At the DFT (r2SCAN) level, YBi$_3$C$_6$N$_{12}$ (R3) shows a calculated energy gap of 2.58 eV.